Calculated properties

- InB3N4 in P-43m: DFT (LDA) lowest zone-center optical phonon frequency (negative if imaginary) 277.4 1/cm, direction-averaged optical dielectric constant 5.549, long-wavelength index of refraction (isotropic average) 2.356, birefringence (ne − no) 0.000